polar Pca2₁ Hf0.5Zr0.5O2 containing Ga on 6.25% of cation sites together with compensating O-site vacancies on 1.56% of O sites, stress-free, one Hf15Zr15Ga2O63 SQS, homogeneous ferroelectric reversal along the tetragonal-mediated path; r2SCAN (remark: not checked against measurements; the tetragonal structure is distorted); ΔEsw (switching barrier) 42.5 meV per formula unit; energy difference between the reversed and initial states at fixed dopant positions 33.3 meV per formula unit; spontaneous polarization Ps (half the switched charge along c) 42.3 μC/cm²
wurtzite GaN with 8.33% Gd on the cation sublattice, (0001) film, -3% biaxial strain, Ga44Gd4N48 SQS cell, homogeneous polarization switching via the h-BN-like structure; LDA (remark: not checked against measurements); ΔEsw (switching barrier) 602.1 meV per formula unit; energy difference between the reversed and initial states at fixed dopant positions 0.3 meV per formula unit
(B, Lu)-codoped w-AlN with B on 8.33% and Lu on 8.33% of cation sites, zero stress, one Al40B4Lu4N48 SQS supercell, best unconstrained minimum-energy path found for switching 48 f.u.; PBEsol (remark: not checked against measurements); ΔEsw (switching barrier) 77.7 meV per formula unit
polar orthorhombic (Pca21) Hf0.5Zr0.5O2 with W on 12.5% of the cation sites and compensating vacancies on 6.25% of the cation sites, stress-free, one quasi-random Zr14Hf12W4O64 cell, uniform polarization reversal with the polar and spacer layers swapping roles; PBEsol (remark: not checked against measurements; the polar phase is strongly distorted); ΔEsw (switching barrier) 48.1 meV per formula unit; energy difference between the reversed and initial states at fixed dopant positions 37.7 meV per formula unit; spontaneous polarization Ps (half the switched charge along c) 41.7 μC/cm²